First-principles data

Q: What does r2SCAN+rVV10 give for PbCdI4 (space group I41/a)?
A: The average volume per atom is 38.9 Å³ per atom.

Q: What does HSE06 give for Cd2SiO4 (space group R-3)?
A: The calculated electronic band gap is 3.35 eV.

Task: estimate the HSE06 result for HfSnO4 (space group P2/c).
Answer: calculated electronic band gap 5.20 eV

Q: What does r²SCAN give for rhombohedral cesium indium oxide (CsInO$_2$) (space group R$\bar{3}$m, #166)?
A: The shear modulus is 46 GPa and the Young's modulus is 118 GPa.